crystal	space group	case	method	mean outward shift of the defect site's first shell of neighbours [Å]	largest shift of a host atom [Å]
EuPbTe2	R-3m	neutral Pb-on-Eu antisite, 28-atom cell	GGA-PBE	0.015	0.016
ordered W₀.₅Mo₀.₅O₃	P4cc, #103	neutral W-site vacancy, 32-atom host supercell	GGA-PBE	0.082	0.207